Simulation summary

At the r²SCAN level, La4AsSe3 [R-3m] shows a formation energy per atom of -2.2 eV/atom. At the HSE06 level, Mo<sub>5</sub>SSe<sub>4</sub>Te<sub>5</sub> [#156] (remark: doubtful: it includes the strain energy of another functional's geometry) shows a formation energy per atom of -0.3 eV/atom. According to WC, SrCaPt<sub>6</sub>In<sub>4</sub> [#191] (remark: doubtful: it includes the strain energy of another functional's geometry) has a formation energy per atom of -0.6 eV/atom. At the optB88-vdW level, Pb<sub>3</sub>Sn<sub>3</sub>S<sub>2</sub>Se<sub>4</sub> [#164] (remark: doubtful: it includes the strain energy of another functional's geometry) shows a formation energy per atom of -0.6 eV/atom. At the r²SCAN level, AgCuPS4 [I-4] shows a formation energy per atom of -0.3 eV/atom. According to LDA, CaMg<sub>2</sub>BN<sub>3</sub> [#139] has a formation energy per atom of -1.3 eV/atom. At the WC level, IrPt<sub>2</sub>PdSi<sub>4</sub> [#6] (remark: doubtful: it includes the strain energy of another functional's geometry) shows a formation energy per atom of -0.7 eV/atom. At the LDA level, Zr<sub>2</sub>Ir<sub>2</sub>InAl [#187] (remark: doubtful: it includes the strain energy of another functional's geometry) shows a formation energy per atom of -0.6 eV/atom. According to GGA-PBEsol, TiFePt<sub>2</sub> [#139] has a formation energy per atom of -0.7 eV/atom. At the PBE+U level, Pb<sub>2</sub>NiAsO<sub>6</sub> [#139] shows a formation energy per atom of -1.4 eV/atom. According to r2SCAN+rVV10, Ti<sub>5</sub>Mo<sub>3</sub> [#123] (remark: doubtful: it includes the strain energy of another functional's geometry) has a formation energy per atom of 0.0 eV/atom. According to AM05, Ta<sub>5</sub>WMo<sub>4</sub> [#123] (remark: doubtful: it includes the strain energy of another functional's geometry) has a formation energy per atom of -0.2 eV/atom. According to GAM, Hf<sub>2</sub>CoCu<sub>3</sub>Al<sub>2</sub> [#156] has a formation energy per atom of -0.2 eV/atom. According to MACE-MPA-0 (machine-learned potential), ScSnO [P4/nmm] has a formation energy per atom of -2.1 eV/atom. At the r²SCAN level, CuAlSTe [#24] (remark: doubtful: it includes the strain energy of another functional's geometry) shows a formation energy per atom of -0.6 eV/atom. According to RPA@PBEsol, VNi [#123] (remark: doubtful: it includes the strain energy of another functional's geometry) has a formation energy per atom of -0.1 eV/atom.